Simulation summary

Within r2SCAN meta-GGA, PaSr2Cs3O6 (space group C2/m, #12) is found to have an Eg (r2SCAN, no SOC) of 3.28 eV. Within r2SCAN meta-GGA, RhCa2Ge2 (space group P4/mbm, #127) is found to have a spectral reflectance R(λ) at 450 nm of 53 %, a spectral reflectance R(λ) at 550 nm of 50 %, a spectral reflectance R(λ) at 633 nm of 50 % and a spectral reflectance R(λ) at 650 nm of 50 %. Within r2SCAN meta-GGA, Cu6PdMg12 (space group Im-3, #204) is found to have a density of states at the Fermi energy of 0.26 per eV per atom. CsAmW2O8 (space group C2/c) was studied in r2SCAN meta-GGA, where its effective hole mass parallel to b equals 41 m_e and its valence-band hole effective mass at an angle of 15° to the reciprocal axis c* equals 49 m_e. Within r2SCAN meta-GGA, ZnRh4La2Si3 (space group P-4m2, #115) is found to have a spectral reflectance R(λ) at 450 nm of 45 %, a spectral reflectance R(λ) at 550 nm of 50 %, a spectral reflectance R(λ) at 633 nm of 53 % and a spectral reflectance R(λ) at 650 nm of 53 %. Within r2SCAN meta-GGA, ThK5F9 (space group Cmc21, #36) is found to have a number of electrons in occupied 2p states per F atom of 5.7 and an occupied F 2p band centre relative to the VBM of -1.28 eV. Within r²SCAN+rVV10, Tl2ScGaCl6 (space group R-3) is found to have a formation enthalpy of -1.65 eV per atom. Within r2SCAN meta-GGA, Sn2Ni2Nd (space group I4/mmm, #139) is found to have an average Bader volume per Nd atom of 21.3 Å^3, an average Bader volume per Ni atom of 16.2 Å^3 and an average Bader volume per Sn atom of 23.7 Å^3. Ba2GeTe2F2 (space group P-4m2, #115) was studied in r²SCAN+rVV10, where its electron effective mass mn* (density of states) equals 0.40 m_e, its conduction-band effective DOS at 300 K equals 6.4e+18 cm⁻³, its energy distance from the lowest conduction band to the next equals 1.73 eV, its hole effective mass equals 0.78 m_e, its density of states effective mass of holes equals 2.6 m_e and its 300 K effective density of valence-band states NV equals 1.1e+20 cm⁻³. KMnS2O8 (space group P-1, #2) was studied in r²SCAN+U, where its average spin moment ms per Mn site including the moments it induces equals 4 μB. Ru2NbHf (space group P4/mmm, #123) was studied in r2SCAN meta-GGA, where its net spin moment μS from a spin-orbit calculation equals 0.23 μB per formula unit. Within r²SCAN+rVV10, HfCaSe3 (space group P63/mmc, #194) is found to have an EFG Vzz (Ca) of 1.35 ×10²¹ V/m², an EFG asymmetry parameter η at the Ca site of 0.00, an abs(CQ) for Ca of 1.34 MHz, a Ca NQR frequency ν_NQR (highest line) of 0.286 MHz, an EFG Vzz (Hf) of -14.5 ×10²¹ V/m² and an EFG asymmetry parameter η at the Hf site of 0.00. Within r2SCAN meta-GGA, GaRh4Sr2Sb3 (space group P-4m2, #115) (remark: metallic, and in good metals electrons carry most of the heat) is found to have a Pugh ratio (K/G) of 3.65, a longitudinal speed of sound of 4.23 km/s, a sound velocity vT (shear mode) of 1.89 km/s, an average elastic wave velocity vm of 2.14 km/s, a Debye temperature TD of 230 K and a κph,min of 0.58 W/(m K). Pa2MgCeO8 (space group I-4m2, #119) was studied in r2SCAN meta-GGA, where its E_hull equals 2 meV atom⁻¹, its crystal binding energy relative to isolated atoms equals 7.11 eV per atom, its calculated density equals 8.30 g/cm3 and its spin-orbit-corrected formation energy per atom equals -3.695 eV per atom. Within r2SCAN meta-GGA, SnSrCs2O4 (space group I-4, #82) is found to have an ab-plane hole mass of 4.0 m_e and a c-axis hole effective mass of 12 m_e. Hf6CuSn2 (space group P-62m) was studied in r2SCAN meta-GGA, where its average net Bader charge per Hf atom equals 0.93 e, its average net Bader charge per Cu atom equals -2.04 e and its average net Bader charge per Sn atom equals -1.78 e. Sc4BCl6 (space group Pbam, #55) was studied in r2SCAN meta-GGA, where its product of resistivity and electron mean free path along the least favourable axis equals 238 ×10⁻¹⁶ Ω m². Within r2SCAN meta-GGA, SnPt2Er (space group P63/mmc, #194) is found to have a spectral reflectance R(λ) at 450 nm of 32 %, a spectral reflectance R(λ) at 550 nm of 43 %, a spectral reflectance R(λ) at 633 nm of 55 % and a spectral reflectance R(λ) at 650 nm of 56 %. Sc6S5 (space group C2/m, #12) was studied in r2SCAN meta-GGA, where its shear modulus μ equals 52.4 GPa, its Young's modulus equals 133 GPa, its negative ratio of transverse to axial strain equals 0.27, its calculated density equals 3.48 g/cm3, its B equals 95.7 GPa and its Ranganathan–Ostoja-Starzewski anisotropy index equals 0.71. Within r2SCAN meta-GGA, In3Au3Cu2Pd (space group P-62m, #189) is found to have a real part of the dielectric function at 633 nm of -15 and an optical dielectric constant (imaginary part, 633 nm) of 11. Within r²SCAN+rVV10 shifted to the HSE06 gap, C5H8N2S (space group Cmcm, #63) is found to have a RI (long-wavelength limit) of 1.78, an ε_inf of 3.17, a 589 nm refractive index of 1.83, a Δn (long-wavelength limit) of 0.347, a birefringence (λ = 589 nm) of 0.398 and a V-number of 24. Within r2SCAN meta-GGA, Sn2InZn2 (space group P4/mbm, #127) is found to have a N(EF) with SOC of 0.36 per eV per atom. Within r2SCAN meta-GGA, OsBi2SrO8 (space group Cmmm, #65) is found to have an effective hole mass parallel to a of 0.22 m_e, a c-axis hole effective mass of 0.62 m_e and an effective hole mass parallel to b of 1.2 m_e. Within r2SCAN meta-GGA, ordered ScIn0.75Ga0.25 (space group P4/mmm, #123) is found to have a K0 of 74 GPa.